crystal	case	functional	remark	reaction energy of the ligand's uptake [eV]
(10-14) surface of MnCl2	reaction Mn* + Cl* + NH3(g) → Mn(NH2)* + HCl(g) at a top Mn atom (originally bonded to 5 Cl), 1.58 nm² surface cell	ωB97M-V//r2SCAN+rVV10	not checked against measurements	0.97
bare anatase TiO2(101)	reaction Ti* + Hdmae(g) → Ti(dmae)* + H* (on O) (dmae = 2-dimethylaminoethoxide) at a top Ti atom (originally bonded to 5 O), 1.55 nm² cell	r2SCAN+rVV10	not checked against measurements	-2.05
β-ZrF4(100) slab with one ZrF4 unit added	reaction Zr(OCH3)2* + F* + CH3OH(g) → Zr(OCH3)3* + HF(g) at the added Zr atom (originally bonded to 6 F), 1.54 nm² surface cell	rev-vdW-DF2//r2SCAN+rVV10	not checked against measurements	-0.02
non-crystalline AlF3	reaction Al* + TMEDA(g) → Al(TMEDA)* (TMEDA = tetramethylethylenediamine) at a top Al atom (originally bonded to 5 F), 1.39 nm² surface cell	rev-vdW-DF2//r2SCAN+rVV10	not checked against measurements; a state may be metastable; one site of one small amorphous model	-1.88
non-crystalline ZrF4	reaction Zr(NMe2)* + F* + Ga(NMe2)3(g) → Zr(NMe2)2* + GaF(NMe2)2(g) at a top Zr atom (originally bonded to 6 F), 1.39 nm² surface cell	ωB97M-V//r2SCAN+rVV10	not checked against measurements; a state may be metastable; one site of one small amorphous model	0.46
non-crystalline HfF4	reaction Hf(OCH3)2* + F* + CH3OH(g) → Hf(OCH3)3* + HF(g) at a top Hf atom (originally bonded to 6 F), 1.39 nm² surface cell	ωB97M-V//r2SCAN+rVV10	not checked against measurements; one site of one small amorphous model	0.29
fluorinated (-111)-oriented slab of monoclinic ZrO2 with 18.0 × 10¹⁴ fluorine atoms per cm²	reaction Zr* + PMe3(g) → Zr(PMe3)* at a top Zr atom (originally bonded to 6 F; already out on the surface, 6.4 Å from its lattice site), rebuilt surface, 1.33 nm² simulation cell	r2SCAN+rVV10	not checked against measurements; a state may be metastable; the surface has many rebuilt forms, and lower ones may exist; the surface is metastable, as it has a lower form	-1.67
pristine bixbyite Y2O3(111) surface	reaction YCl3* + CO(g) → YCl3(CO)* at a top Y atom (originally bonded to 5 O), 1.94 nm² surface cell	HSE06-D3(BJ)//r2SCAN+rVV10	not checked against measurements; a state may be metastable	0.32
amorphous SiO2 with 1.4 free OH groups per square nanometre	reaction Si(OiPr)2* + iPrOH(g) → Si(OiPr)3* + H* (on O) at a top Si atom (originally bonded to 4 O), 1.45 nm² surface cell	r2SCAN+rVV10	not checked against measurements; a state may be metastable; another Si also takes a fifth neighbour, which the equation doesn't show; one patch of a glass that a learned potential made; the site is in a strained three-membered ring; the surface is metastable, as it has a lower form	-0.72
AgCl(100)	reaction Ag* + Cl* + HBr(g) → AgBr* + HCl(g) at a top Ag atom (originally bonded to 4 Cl), 1.81 nm² cell	r2SCAN+rVV10	not checked against measurements; the whole slab distorted, so it may not be the real surface	-0.34
fluorinated beta-Ga2O3(010), 11.6 F/nm²	reaction Ga* + en(g) → Ga(en)* (en = ethylenediamine) at a top Ga atom (originally bonded to 3 F and 2 O), 1.37 nm² surface cell	ωB97M-V//r2SCAN+rVV10	not checked against measurements; the surface is metastable, as it has a lower form	-3.35
(10-14) surface of CoCl2	reaction Co(NMe2)* + Cl* + HNMe2(g) → Co(NMe2)2* + HCl(g) at a top Co atom (originally bonded to 5 Cl), 1.49 nm² surface cell	HSE06-D3(BJ)//r2SCAN+rVV10	not checked against measurements	0.97
(001) surface of SnF4	reaction Sn(CF3COO)* + F* + CF3COOH(g) → Sn(CF3COO)2* + HF(g) at a top Sn atom (originally bonded to 6 F), 1.65 nm² surface cell	r2SCAN+rVV10	not checked against measurements; a state may be metastable	0.44
pristine (0001) facet of h-La2O3	reaction La(acnac)* + Hacnac(g) → La(acnac)2* + H* (on O) (acnac = 4-iminopent-2-en-2-olate) at a top La atom (originally bonded to 6 O), 1.20 nm² surface cell	HSE06-D3(BJ)//r2SCAN+rVV10	not checked against measurements; crowded by its periodic images	-1.98
GaF3(01-12) carrying one additional GaF3 formula unit	reaction Ga* + F* + Si(CH3)3(OCH3)(g) → Ga(OCH3)* + SiF(CH3)3(g) at the added Ga atom (originally bonded to 6 F), 2.01 nm² surface cell	RPBE//r2SCAN+rVV10	not checked against measurements; a state may be metastable	-0.67
fluorinated α-Al2O3 (0001) surface with an F coverage of 10.2 nm⁻²	reaction Al(Me2amd)2* + F* + H(Me2amd)(g) → Al(Me2amd)3* + HF(g) (Me2amd = N,N'-dimethylacetamidinate) at a top Al atom (originally bonded to 3 F and 3 O), rebuilt surface, 1.37 nm² simulation cell	HSE06-D3(BJ)//r2SCAN+rVV10	not checked against measurements; a state may be metastable; the surface has many rebuilt forms, and lower ones may exist	1.14